| compound | symmetry | case | method | remark | density of states within about 0.4 eV of the Fermi level [states/eV per atom] |
|---|---|---|---|---|---|
| Al₆CuNi₃Pt₂ | #8 | - | r2SCAN | - | 0.299 |
| Ti₅C₄O | #166 | substitutional Cl impurity at the C site (site 1 of 2), 1 of 16 replaced | HISS | - | 0.200 |
| CaMg5La2 | C2/m | - | optB88-vdW | - | 0.805 |
| Al₄W₂Sc | #139 | - | mBEEF | - | 0.443 |
| RuO2 | P42/mnm | Ge substituting for Ru, 1 in 8 | optB88-vdW | - | 0.655 |
| MoTiSiC₃ | #156 | substitutional N impurity at the C site (site 1 of 6), 1 of 18 replaced | r2SCAN | - | 0.356 |
| ε-titanium(II) oxide | - | substitutional Ce impurity at the Ti site (6-fold site), 16.7% Ce doping | r²SCAN+rVV10 | doubtful: the average over energy may be far from the value at the Fermi level itself, and can even change the other way | 0.556 |
| Pd₁₃Pt₂ | #2 | neutral Pd monovacancy (site 6 of 7), supercell of 30 atoms | mBEEF | - | 1.569 |